At the rev-vdW-DF2 level, Ni10SnGe (space group No. 12) (remark: doubtful: it includes the strain energy of another functional's geometry) shows an energy of mixing from Ni5Sn and Ni5Ge in the Cmmm structure of 10.41 meV/atom.